Computed values

## gallium monoarsenide (GaAs), gallium-nitrogen pair (Ga_As–N_As), charge 0, spin 1, about Cs symmetry, nucleus: As with 4 Ga at 2.45 to 2.47 Å, 4.02 Å from the atom with the most spin, mean of 2 alike, the higher in isotropic coupling's size of 2 such
DD-PBE0 on HSE06 geometries results
remark: the ground state is unsure; the isotropic part lacks core polarization
⁷⁵As isotropic hfcc: 22.0 MHz
axial component T of the As-75 hyperfine tensor (A∥ = a_iso + 2T): 8.87 MHz